DFT results

1. CaPtAl4Ge2 in R-3m: r2SCAN ħω_p (intraband, unscreened) 3.87 eV, minimum Drude plasma frequency over polarization directions 3.08 eV, lowest plasmon energy ħω_pl 15.64 eV, total solar absorptance of an opaque surface 53 %, visible light transmittance of a 10 nm film 34 %, hyperbolic bandwidth 0.00 eV
2. CsSeO2Cl in P21/m, #11: HSE06 calculated band gap 3.2 eV
3. Ag2SiTeS4 in P1, #1: r2SCAN+rVV10 splitting of the top two valence bands 0.27 eV
4. C20H24N2O14Rb2 in P-1, #2: r2SCAN+rVV10 stiffness matrix element C44 6.4 GPa, stiffness matrix element C55 10.8 GPa, stiffness matrix element C66 4.1 GPa, stiffness matrix element C14 -0.2 GPa, stiffness matrix element C15 -5.6 GPa, stiffness matrix element C16 4.8 GPa
5. C11H11NO5 in P-1, #2: r2SCAN+rVV10 shifted to the HSE06 gap RI at 589 nm (vibration direction 26° from a) 1.63, refractive index at 589 nm at 53° to the c axis 1.83, index of refraction at 589 nm along a principal axis tilted 34° from b 2.01
6. La2ScPt7P3 in I-4m2, #119: r2SCAN Fermi-level density of states 0.34 per eV per atom
7. C13H10O4 in P-1, #2: r2SCAN+rVV10 splitting of the top two valence bands 0.28 eV
8. La3FeC4 in C2/m: r2SCAN plasma frequency 2.32 eV, √⟨v_F²⟩ 3.34 ×10⁵ m/s, resistivity–mean free path product (ρλ) 33.5 ×10⁻¹⁶ Ω m², ωp,min 1.99 eV, highest plasma frequency ωp in any direction 2.71 eV, product of bulk resistivity and mean free path (ρ0λ) along the optimal axis 26.2 ×10⁻¹⁶ Ω m²
9. BaBiO3 in R-3, #148: r2SCAN electronic density of states N(EF) with SO coupling 0.05 per eV per atom
10. ordered MoTe1.5Se0.5 in Pm, #6: r2SCAN+rVV10 R at λ = 450 nm 43 %, R at λ = 550 nm 39 %, R at λ = 633 nm 39 %, R at λ = 650 nm 38 %
11. ordered YGa1.5Al0.5 in Cm, #8: r2SCAN ⟨ε2^inter⟩ (800–2500 nm) 31
12. YRhCu4 in F-43m, #216: r2SCAN E_f -0.3 eV atom⁻¹